Computed values

Crystal; Symmetry; Functional; Real part of the relative permittivity at 633 nm; Imaginary part of the dielectric function at 633 nm
monoclinic Ag4TeS; C2/c, no. 15; r²SCAN; 10; 8.0
tetragonal TiNi2Al3; P4/mmm, no. 123; r²SCAN; -2.7; 19
orthorhombic Ca8Rh3Pt2; Cmmm, no. 65; r²SCAN; -5.0; 14
orthorhombic MnB4; Immm, no. 71; r²SCAN; 15; 8.5
Sc3Ir7Si4; C2/m; r²SCAN; 3.5; 21
MgAuIn; P-62m; r²SCAN; -10; 20
tetragonal HfCo2Ga5; I4/mmm, no. 139; r²SCAN; 5.7; 20
rhombohedral IrPt4; R-3m, no. 166; r²SCAN; -26; 24
Sc2ZrRh3; Cmmm; r²SCAN; -3.0; 12
orthorhombic Zr3Pd4Ge2Si2; Immm, no. 71; r²SCAN; 7.1; 19
Sc6In2B; Fm-3m; r²SCAN; -1.9; 15
orthorhombic LaMg4Zn2; Cmmm, no. 65; r²SCAN; -12; 20